Simulation summary

With r2SCAN on HSE06 geometries, we obtain for a defect pair of a Nb atom occupying a Hf lattice site and an Al atom occupying a Hf lattice site (Nb$_{Hf}$–Al$_{Hf}$) in baddeleyite-type hafnia (charge -1, spin 1/2, about C1 symmetry, nucleus: Hf with 7 O at 2.04 to 2.26 Å, 3.47 Å from the atom with the most spin) a net spin on the atom (in its Voronoi cell) of 0.005 electrons.
Calculations on CH$_3$CH$_2$I(ads) → CH$_2$CH$_2$I(ads) + H(ads) on acetylacetonate-covered Ru(0001) (2.5 ligands/nm²) (1.59 nm² cell, acac: acetylacetonate) with RPBE//rev-vdW-DF2 (remark: the barrier may be too high, as the path starts above the reactants' lowest state; the clean surface's cell may differ in width; the clean surface's value is doubtful) yield an energy of the transition state less that on the clean surface, both relative to the gas of 1.91 eV.
Calculations on an In atom (bonded to 6 O; 3.64 Å from the defect) (the higher in coupling of 2 such) at an O vacancy (charge 0; the missing O was bonded to 3 In; nearest metals In at 1.6 Å, In at 1.9 Å, In at 2.1 Å, In at 3.6 Å and In at 3.6 Å) in indium zinc oxide (amorphous, 5 In per 1 Zn) with LAK on r2SCAN geometries (remark: such values missed their lab check, which had only other elements; a learned potential made the glass) yield a quadrupole coupling C_Q of ¹¹⁵In of 177 MHz.
Calculations on a Re atom occupying a Cd lattice site (Re$_{Cd}$) in sphalerite-type cadmium telluride (net spin 1 μB at charge +2 and 0 μB at charge +1) with DD-r2SCAN yield a transition level above valence band (+2/+1) of 0.44 eV and a transition level below conduction band (+2/+1) of 1.36 eV.
Calculations on W on Zr's site in monoclinic ZrO2 (P21/c) (charge +1, spin 1/2, about C1 symmetry, nucleus: O with 1 W at 1.95 Å and 2 Zr at 2.13 to 2.24 Å, 1.95 Å from the atom with the most spin) with DD-PBE0 on HSE06 geometries yield an isotropic ¹⁷O hyperfine coupling a of 0.39 MHz, an axial ¹⁷O hyperfine coupling b (A∥ = a + 2b) of -5.16 MHz, a quadrupole coupling eQVzz/h of ¹⁷O of -2.69 MHz and a net spin on the atom (in its Voronoi cell) of 0.032 electrons.
Calculations on the gas-phase dissociative electron attachment e⁻ + MgCp(tBu) → MgCp + tBu⁻ with ωB97M-V//ωB97X-D3(BJ) (remark: not checked against measurements) yield a thermochemical threshold energy at 0 K of 2.33 eV.
With RPBE//rev-vdW-DF2, we obtain for CH$_3$C(O)CHC(CH$_2$)O loss from adsorbed Rh(CH$_3$C(O)CHC(CH$_2$)O)(acac)2 to give Rh(acac)2* + CH$_3$C(O)CHC(CH$_2$)O* on Rh(100) (acac: acetylacetonate) (remark: close to its periodic image, so may depend on the cell's size; the barrier may be too low, as DFT didn't follow the whole path) an activation barrier from the adsorbed reactant of 1.12 eV.
With HSE06 on r2SCAN geometries, we obtain for an O atom (bonded to 4 Zn; 3.69 Å from the defect) at interstitial H (charge -1; as a hydroxyl; nearest metals In at 2.6 Å, Zn at 2.6 Å, In at 2.6 Å, In at 2.9 Å and Zn at 2.9 Å) in indium zinc oxide (amorphous, 1 In per 1 Zn) (remark: such values missed their lab check; a learned potential made the glass; metals trap two of the electrons, and in HSE06 such forms are almost never as stable as charge +1; includes a lasting rearrangement of the glass) a quadrupole coupling C_Q of ¹⁷O of -2.97 MHz.
Calculations on a defect pair of a Zn atom occupying an Al lattice site and a Zn atom occupying an Al lattice site (Zn$_{Al}$–Zn$_{Al}$) in wurtzite aluminum nitride (#186) (charge -1, spin 1/2, about Cs symmetry, nucleus: Zn with 4 N at 1.97 to 2.10 Å, part of the defect, 2.1 Å from the atom with the most spin) with DD-PBE0 on HSE06 geometries yield a quadrupole coupling eQVzz/h of ⁶⁷Zn of 33.0 MHz and a net spin on the atom (in its Voronoi cell) of 0.044 electrons.
Calculations on an O atom (bonded to 1 In and 3 Zn; 3.39 Å from the defect) at interstitial H (charge -1; as H on metal; nearest metals Zn at 1.7 Å, Zn at 1.7 Å, Zn at 2.6 Å, In at 2.6 Å and In at 3.3 Å) in indium zinc oxide (amorphous, 1 In per 5 Zn) with LAK on r2SCAN geometries (remark: such values missed their lab check; a learned potential made the glass; usually not the lowest form at this charge) yield a quadrupole coupling C_Q of ¹⁷O of -1.91 MHz.
Calculations on the O self-interstitial (O$_{i}$) in rock-salt magnesia (net spin 1 μB at charge -1 and 0 μB at charge -2) with HSE06 (remark: one charge is never the lowest (negative U); one vibration describes it poorly; such values missed their lab check) yield a Huang Rhys factor (charge -1, from the geometry of charge -2) of 55, an effective phonon energy (charge -1, along the -1/-2 configuration coordinate) of 39 meV, a Huang Rhys factor (charge -2, from the geometry of charge -1) of 53 and an effective phonon energy (charge -2, along the -1/-2 configuration coordinate) of 48 meV.
Calculations on a defect pair of a Mg atom occupying a Si lattice site and a B atom occupying a Si lattice site (Mg$_{Si}$–B$_{Si}$) in 4H-silicon carbide (4H polytype, charge -1, spin 1, on the quasi-cubic site of Si and the quasi-cubic site of Si, about C1 symmetry, nucleus: C with 1 B at 1.78 Å and 3 Si at 1.88 to 1.90 Å, 2.63 Å from the atom with the most spin) with HSE06 (remark: the ground state is unsure) yield an isotropic ¹³C hyperfine coupling a of 29.4 MHz, an axial ¹³C hyperfine coupling b (A∥ = a + 2b) of 4.84 MHz, a net spin on the atom (in its Voronoi cell) of 0.098 electrons, a net s spin on the atom (in its PAW sphere) of 0.010 electrons and a net p spin on the atom (in its PAW sphere) of 0.055 electrons.
With LAK on r2SCAN geometries, we obtain for an O atom (bonded to 2 Ga and 1 Zn; 3.59 Å from the defect) at interstitial H (charge -1; as a hydroxyl; nearest metals Zn at 2.4 Å, Ga at 2.5 Å, Ga at 2.6 Å, Zn at 2.7 Å and Ga at 3.0 Å) in gallium zinc oxide (amorphous, 1 Ga per 1 Zn) (remark: such values missed their lab check; a learned potential made the glass; metals trap two of the electrons; includes a lasting rearrangement of the glass) a quadrupole coupling C_Q of ¹⁷O of 4.79 MHz.
Calculations on a Ge atom (bonded to 1 O at 1.80 Å and 2 Ge at 2.59 to 2.62 Å; 0.0 Å from the defect's centre; 0.3 Å into the Ge from the interface) at a Ge dangling bond (backed by two Ge and one O) (charge -1; 0.3 Å into the Ge from the interface) in a stack of GeO2 on Ge(001) with r2SCAN ΔSCF on HSE06 geometries (remark: atoms' shifts narrowly missed their lab check; one small model of the interface) yield a core-level Ge 2p binding-energy shift (relative to the same atom without the defect) of -1.03 eV.
Calculations on the reaction CO* → C* + O* on Si-terminated NiSi2(111) precovered with 7.8 CO per nm² (1.15 nm² cell) with harmonic transition-state theory on RPBE//rev-vdW-DF2 (remark: the surface itself rearranges; an adsorbed state may be short-lived; the layer has a lower arrangement that the search missed; the layer is metastable; the reactant is unbound in this method, so this means little) yield a log10 of the forward rate constant in s⁻¹ (200 °C) of -0.6, a log10 of the forward rate constant in s⁻¹ (300 °C) of 1.9 and a log10 of the forward rate constant in s⁻¹ (400 °C) of 3.6.
With PBEsol, we obtain for a free-standing (111) slab, 1.13 nm thick, of cubic platinum (#225) (5 atomic layers, with 7.5 O atoms/nm² adsorbed in an ordered layer on the top face, 300 K, current along [10-1]) (remark: not checked against measurements) a ballistic conductance per width (Fermi level shifted by -0.2 eV) of 19.8 G₀/nm, a ballistic conductance per width (Fermi level shifted by -0.1 eV) of 19.0 G₀/nm, a ballistic conductance per width (Fermi level shifted by +0.1 eV) of 15.5 G₀/nm and a ballistic conductance per width (Fermi level shifted by +0.2 eV) of 14.1 G₀/nm.